Computed values

Crystal & Symmetry & System & Theory & Remark & Result \\
\hline
ZrO$_2$ in the tetragonal P42/nmc structure with La replacing 6.25% of the cations, charge-balanced by vacancies on 1.56% of the O sites & - & lattice-matched to the polar phase's (001) plane under -3% biaxial strain, own minimum-energy orientation, cation disorder from a single Zr$_{30}$La$_2$O$_{63}$ SQS & DFT-r2SCAN & the same calculation in r2SCAN+rVV10 missed its lab check & energy relative to the polar orthorhombic Pca2_1 film -22.0 meV per formula unit \\
adsorbate-free Ru (0001) facet & - & Co atom (bonded to 3 C and N, and to 2 Ru of the surface) of intact adsorbed Co(CO)3(NO), coverage 0.99 × 10¹⁴ cm⁻² & PBEsol ΔSCF on r2SCAN+rVV10 geometries & its lab check passed, but had no case like this; partly dissociated, with a bond stretched by over 18%; its calibration, in a metal, may not carry over; less sure for a transition metal in a compound & binding energy of the Co 2p3/2 photoemission line (zero at the Fermi level, calibrated using one measured line) 779.22 eV \\
CH$_3$NH* → CH$_3$* + NH* on Al/Ru-terminated RuAl(110) & - & - & rev-vdW-DF2 & this method missed its lab check & transition-state energy relative to the adsorbed reactant 1.32 eV \\
polar orthorhombic (Pca21) HfO2 with Sn on 6.25% of the cation sites & - & (111) film at +2% biaxial strain, one quasi-random Hf30Sn2O64 cell, uniform polarization reversal through the tetragonal structure & DFT-r2SCAN & the same calculation in r2SCAN+rVV10 missed its lab check; the tetragonal structure is distorted; real films switch at far lower fields & E$_c$,int from the path's maximum slope, forward direction 11.6 MV/cm; intrinsic coercive field from the maximum slope of the switching path, backward 18.8 MV/cm \\
Ge4SeS3 & P-1 & interstitial F, an ordered alloy & DD-RSH-CAM & a lower state may be missing; this method missed its lab check & highest thermodynamically stable charge state 1 e; lowest stable net charge -1 e \\
parallel-plate capacitor of wurtzite-type Al$_{0.67}$Sc$_{0.33}$N(0001) with both W(110) plates grounded & - & 8 cation planes thick, ordered alloy with zigzag chains of the rarer cation, bcc W strained to fit the film, abrupt single-domain model, with 1/3 N removed for each outermost cation at its top interface, polarized away from the top interface & r2SCAN+rVV10 & not checked against measurements; includes any change in the interface's reconstruction & energy change from the stoichiometric interface (relative to N2 at 0 K, uncorrected) 2.14 eV per N removed \\
HfO$_2$($\bar{1}$11) (monoclinic, fluorinated surface, 18.3 F/nm²) & - & reaction Hf(OiPr)2* + F* + iPrOH(g) → Hf(OiPr)3* + HF(g) at a top Hf atom (originally bonded to 6 F; already out on the surface, 6.3 Å from its lattice site), with surface reconstruction, 1.31 nm² surface cell & r2SCAN+rVV10 & not checked against measurements; includes a rearrangement of the surface; the surface has many rebuilt forms, and lower ones may exist; the surface is metastable, as it has a lower form & ΔE of ligand uptake 0.10 eV \\
reactant complex of the gas-phase reaction MoCp2 + Si(OH)(CH3)(OSiH3)2 → MoH(OSi(CH3)(OSiH3)2)Cp2 & - & triplet; second reactant: a molecular model of a silanol beside a methyl; surface modeled: a low-k organosilicate & PW6B95-D3(BJ)//ωB97X-D3(BJ) & not checked against measurements & H(298 K) − ΣH(free reactants, 298 K) -44.4 kJ mol⁻¹ \\
Si$_{0.5}$Ge$_{0.5}$(100) with Si–OH and Ge–H on every dimer, alternating between the two sides of the row & - & etch step (*Ge)2(*GeH)Si(OH) + HF(g) → (*Ge)(*GeH)SiF(OH) + *GeH (HF breaking the Si-Ge back bond), cleavage of the 2.38 Å bond of the Si initially coordinated by O at 1.66 Å and Ge at 2.38, 2.39 and 2.46 Å, cell area 1.22 nm² & HSE06-D3(BJ)//r2SCAN+rVV10 & not checked against measurements; one random arrangement of the alloy & adsorption energy E$_{ads}$ before reaction (negative = exothermic) -0.64 eV; product energy relative to the separated reactants -0.52 eV; reaction energy E$_{rxn}$ of product formation at the best site located, referenced to infinitely separated reactants -0.68 eV \\
unpassivated Ge(100) p(2×2) surface with buckled dimers & - & reaction Zr(NMe2)4 → Zr(NMe2)3* + NMe2* (dissociative adsorption), 1.28 nm² slab cell & r2SCAN+rVV10 & - & new Zr-Ge bond length in the product 2.73 angstrom; new N-Ge bond length in the product 1.88 angstrom \\
zincblende boron arsenide & - & substitutional titanium on the boron site, q = -1, spin moment 2 μB, Ti relaxed off-site into an interstitial-vacancy-like configuration, without phonon-carrier scattering & r2SCAN + T-matrix and Boltzmann transport & this method missed its lab check on dopants that give free carriers; leaves out scattering by the defect's spin or reorientation & 300 K lattice thermal conductivity at a defect density of 1E17 cm-3 1380 W m-1 K-1; phonon heat conductivity for 1 × 10¹⁸ defects per cubic centimetre at 300 K 946 W m-1 K-1; phonon thermal conductivity at 300 K and a defect density of 1 × 10¹⁹ cm⁻³ 298 W m-1 K-1; κ$_{latt}$(300 K) at a defect concentration of 1×10²⁰ cm⁻³ 92.9 W m-1 K-1; phononic thermal conductivity at 300 K with 1 × 10²¹ defects per cubic centimetre 40.0 W m-1 K-1 \\
bilayer of SnSSe (S-Sn-Se from the bottom) in AbC BaC stacking & - & stacking listed bottom to top, anions in uppercase & rev-vdW-DF2 & not checked against measurements & computed band gap 0.70 eV \\
cyclo[CH$_2$CH$_2$CH$_2$CH$_2$CH] on the Al/Cu-terminated η2-CuAl(001) surface (b < c < a setting) & - & - & r2SCAN+rVV10//rev-vdW-DF2 & the same calculation in rev-vdW-DF2 missed its lab check & formation energy ΔE$_f$ with respect to gaseous CH$_4$ and H$_2$ 3.67 eV \\
adsorbate-free Ta (110) facet & - & C atom (in C10H8Mg; bonded to H, 2 C and Mg; one of 5 alike) of reacted MgCp2 (split into C10H8Mg (on Ta) and 2 × H (on Ta)), coverage 0.81 × 10¹⁴ cm⁻² & r2SCAN on r2SCAN+rVV10 geometries & other products may be lower & Q$_{Bader}$ of C (ground state) -0.34 e; final-state partial charge on C from Bader analysis, including the charge of the core hole -1.32 e; ΔN$_{Bader}$ of the adsorbate (core-hole state minus ground state, overestimates charge transfer) 0.73; full span of initial-state C 1s XPS shifts within the set of like atoms (highest − lowest) 0.61 eV \\
V$_2$N (divanadium nitride) & P$\bar{3}$1m, no. 162 & Mn dissolved, rich limits from the elemental reference phases or the onset of spontaneous vacancy formation, neglecting secondary compound phases & optB86b-vdW on r2SCAN geometries & the same calculation in r2SCAN missed its lab check & equilibrium E$_a$ for V-vacancy-assisted diffusion from the ground-state site, V-rich 4.88 eV; activation energy for V-vacancy-mediated diffusion at equilibrium under N-rich conditions, referenced to the most stable site 3.24 eV \\
CH2CHNH2 adsorbed on Co/Si-terminated CoSi2(110) & - & - & rev-vdW-DF2 & this method missed its lab check on binding energies & adsorption Gibbs free energy ΔG$_{ads}$(T, p) at T = 200 °C and p = 10 Pa, harmonic approximation -0.11 eV; adsorption Gibbs free energy ΔG$_{ads}$(T, p) at T = 300 °C and p = 10 Pa, harmonic approximation 0.18 eV; adsorption Gibbs free energy ΔG$_{ads}$(T, p) at T = 400 °C and p = 10 Pa, harmonic approximation 0.47 eV \\
hydroxylated bixbyite Y2O3(111), with 3.1 bridging OH per nm² & - & etch step *Y + *OH + HCl(g) + H2O(g) → *Y-Cl + H2O(g) + H2O(g) (HCl turning OH into H2O, with H2O as the proton's relay), lateral cell area of 1.94 nm² & r2SCAN+rVV10 & not checked against measurements; a barrierless path may exist; a lower path may exist; the barrier may be largely the molecule's release from another site & ΔE‡ relative to the adsorbed state 0.07 eV; transition-state energy relative to the separated reactants -1.02 eV; backward barrier from the adsorbed product state 1.80 eV; effective barrier including desorption, defined as the largest rise from any state to a later state 1.72 eV \\
the first transition state in the aqueous oxidation of the Si-Si bond of SiH(OSiH3)(SiH3)-SiH3 (a cluster model of silicon's native oxide) by H2O2 with F⁻ & - & 3 further explicit waters, etchant at 1 mol/L, its parts already together, multistep oxidation; at this point: Si-O forms and H transfer & ωB97M-V/SMD//B3LYP-D4 & - & Wiberg bond order between the central Si and the leaving Si 0.94; IAO charge on the central Si atom 0.68 e; IAO atomic charge on the departing Si atom 0.34 e; Si-O WBO (bond being formed) 0.28 \\
Sc in place of one Ni atom in the top plane of the Ni-terminated δ-Ni2Si(100) surface & - & axes b < a < c & rev-vdW-DF2 & this method missed its lab check on pure metals; the clean slab may be magnetic & formation energy of substitutional Sc on the Ni site, referenced to solid Sc and ferromagnetic solid Ni -0.93 eV \\
reaction 5 Ta(CH3)3Cl2(g) + 25/4 N2H4(g) → Ta5N6(s) + 13/4 N2(g) + 15 CH4(g) + 10 HCl(g) & - & - & optB88-vdW//rev-vdW-DF2 & this method missed its lab check, putting depositions too far uphill & ZPE-uncorrected reaction energy (electronic energies only) -19.41 eV; reaction free energy at 200 °C with each gas at 1 bar -29.77 eV; reaction free energy at 300 °C with each gas at 1 bar -31.55 eV; reaction free energy at 400 °C with each gas at 1 bar -33.32 eV \\
carbon substituting for oxygen together with added fluorine near the amorphous HfO$_2$/amorphous InGaZnO$_4$ interface & - & at a depth of 0.9 Å in amorphous InGaZnO$_4$ from interface 1 & DFT-r2SCAN & one site in one model; includes a wider rearrangement of the stack; its depth differs with its charge; an unsure charge correction; not checked against measurements & binding energy (positive if bound) relative to interstitial F 5.0 Å into the amorphous InGaZnO$_4$, Fermi level at the VBM of amorphous InGaZnO$_4$ 2.70 eV; E$_b$ (positive if bound) vs. interstitial F 5.0 Å into amorphous InGaZnO$_4$, E$_F$ at mid-gap of amorphous InGaZnO$_4$ 2.70 eV \\
the gas-phase ion-pair formation e⁻ + Si(SiMe3)F3 → Si(SiMe3)F2⁺ + F⁻ + e⁻ & - & - & CCSD(T)//ωB97X-D3(BJ) & not checked against measurements & reaction threshold energy from thermochemistry at 0 K 10.33 eV \\
gaseous IrFCl2 & - & name: dichlorofluoroiridium & binary-encounter-Bethe (BEB) theory on G0W0 levels//ωB97X-D3(BJ) & not checked against measurements & maximum total electron-impact ionization cross section 13.5 Å²; electron energy at the peak of the ionisation cross section 78 eV \\
interstitial oxygen near the interface between amorphous Hf$_{0.5}$Zr$_{0.5}$O$_2$ and the underlying amorphous SiO$_2$ & - & 4.0 Å into the amorphous Hf0.5Zr0.5O2 from interface 1, bonded to 3 Hf + 1 O at charge +2, bonded to 1 Hf + 1 Si at charge -2, Fermi level at the VBM of amorphous Hf0.5Zr0.5O2, against O2 molecules & HISS & one site in one model; includes a wider rearrangement of the stack; the defect moves or rebonds away from this site; not converged with the cell's size; not checked against measurements & formation energy for a defect charge of +2 -0.54 eV; formation energy for a defect charge of +1 0.55 eV \\
α-alumina & - & substitutional mercury on the aluminum site, charge 0, spin 1/2, about C1 symmetry, nucleus: Al with 6 O at 1.84 to 1.97 Å, 1.89 Å from the atom with the most spin & DFT-HSE06 & the isotropic part lacks core polarization & isotropic component of the aluminum-27 hyperfine interaction -7.21 MHz; ²⁷Al anisotropic hyperfine constant b (A∥ = a + 2b) 0.36 MHz \\
clean ($\bar{1}$11) face of HfO$_2$ in the monoclinic phase & - & C atom (bonded to 3 F and C) of intact adsorbed CF3COOH, coverage 0.76 × 10¹⁴ cm⁻² & PBEsol ΔSCF on r2SCAN+rVV10 geometries & not checked against measurements; at best metastable, as a reacted form is lower; a bond of the surface opens & chemical shift ΔE$_b$ of the carbon 1s binding energy relative to carbon bonded to 3 fluorine atoms and to carbon in CF$_3$COOH vapour -2.04 eV \\
amorphous InZnO_x (In/Zn = 2/1) & - & In atom (bonded to 4 O at 2.05 to 2.17 Å), sample 4, generated by quenching, no defect introduced & r2SCAN with semicore states & such values missed their lab check, which had only other elements; a learned potential made the glass & quadrupole coupling constant C_Q of ¹¹⁵In -313 MHz \\
dimerized Si(100) slab (2×1 reconstruction, one terminal H per dimer atom) & - & band of the rock of CH3 bonded to Si (mixed with the antisymmetric Si-C stretch of CH3 bonded to Si; the 2nd highest in wavenumber of 3 such; 2 modes per cell) at the reacting site after the step Si-H* + SiMe3Cl → Si-SiMe3* + HCl, lateral cell size 1.2 nm² & r2SCAN+rVV10 & not checked against measurements; the product may have lower forms & infrared band strength per cell for out-of-plane polarisation 0.3 km/mol \\
OH-terminated α-cristobalite SiO$_2$(101) with 4.9 OH nm⁻² as single silanols & - & reaction O-H* + O-SiH3* → (O)2SiH2* + H2 (later ligand exchange; following O-H* + SiH3(NiPr2) → O-SiH3* + HNiPr2; the grafted Si is bonded to one O of the surface), periodic cell with a 1.63 nm² cross section & HSE06-D3(BJ)//r2SCAN+rVV10 & - & computed E$_{LUMO}$ − E$_{HOMO}$ of the thin slab before the step (surface states counted) 7.51 eV; slab HOMO energy vs. vacuum before reaction -8.86 eV; lowest unoccupied orbital energy of the unreacted slab on the vacuum scale -1.35 eV; computed HOMO–LUMO gap of the thin slab at the TS (including surface states) 6.42 eV; computed energy gap of the reacted thin slab including surface states once any gaseous product has left 7.49 eV; top of the slab's occupied states referenced to vacuum after the step once any gaseous product has left -8.79 eV \\
3C-SiC & F-43m & Pt on Si's site, charge +2 & r2SCAN + T-matrix & not checked against measurements; the defect's scattering is probably a little low; a charged defect's resonance can depend on the cell's size & lowest frequency of resonant phonon scattering, identified from phase shifts, sharp or broad 3.4 THz \\
wurtzite aluminum nitride & P6$_3$mc, no. 186 & substitutional boron on the aluminum site paired with substitutional zirconium on the aluminum site, charge -1, spin 1, about Cs symmetry, nucleus: Al with 4 N at 1.90 to 1.91 Å, 2.97 Å from the atom with the most spin, mean of 2 alike & r2SCAN on HSE06 geometries & sensitive to the k-mesh & ²⁷Al nuclear quadrupole coupling constant (NQCC) 3.70 MHz; spin density integrated over the atom's Voronoi cell 0.115 electrons \\
amorphous HfSiO4 & - & reaction Hf-O + H2S → Hf-SH + H-O of one molecule with one Hf-O bond, at one 2 Å bond picked for a low transition state, with the attacked Hf bonded to 6 O, and the leaving O to 1 Si and 1 Hf at an angle of 164° to the bond & r2SCAN on r2SCAN+rVV10 geometries & not checked against measurements; a learned potential made the glass; other bonds change too; the search is unsure in glasses with a metal & energy of the pre-reaction complex relative to the gas-phase molecule and the bare glass -0.66 eV \\